Calculations on an ordered monolayer of the thiol C11H22S (R-SH → RS* + H*, R = undec-10-enyl, H* on a surface anion) on bare GaN(10-10) (4.06 molecules per nm², 2 per cell) with rev-vdW-DF2 (remark: not checked against measurements) yield a ΔE_rxn per molecule (vs uncoated surface + gas, negative if favourable) of -3.50 eV and a reaction energy per unit area relative to the uncoated surface and gas-phase molecules (negative = favorable) of -14.2 eV/nm². Calculations on an ordered monolayer of the alkyne C8H6 (R-C≡CH → RCC* + ½ H2, R = phenyl) on bare Ta(110) (4.35 molecules per nm², 2 per cell) with r²SCAN+rVV10 on rev-vdW-DF2 geometries (remark: not checked against measurements) yield a ΔE_rxn per molecule (vs uncoated surface + gas, negative if favourable) of -4.67 eV and a surface work function prior to functionalisation of 5.00 eV.